Calculated properties

At the r2SCAN meta-GGA level, a (1 0 0)-oriented surface of cubic disodium tungstate (remark: may be polar) shows a specific surface energy of 1.40 J/m^2.

At the r²SCAN+U level, Cd(VO)2(PO4)2 (space group Fdd2) shows a modulus of elasticity in shear of 72 GPa and a Young modulus of 184 GPa.